First-principles data

monoclinic ordered Ga₀.₆₂₅Al₀.₃₇₅Sb (#8), Se_Sb (site 2 of 8), 1 in 24 / DFT (LDA) (remark: doubtful: it includes the strain energy of another functional's geometry) / energy of substitution: -0.08 eV
monoclinic ordered Cd₀.₂₅Zn₀.₇₅O (#4), F_O (site 1 of 4), 1 in 16 / DFT (r2SCAN) / energy of substitution: -0.48 eV